Computed values

formula & symmetry & theory & remark & energy relative to the fluorite phase [meV per atom] \\
\hline
ferroelectric orthorhombic ZrO2 & - & PBEsol & - & -19.67 \\
monoclinic HfO2 & P21/c & PBEsol & doubtful: it includes the strain energy of another functional's geometry & -70.57 \\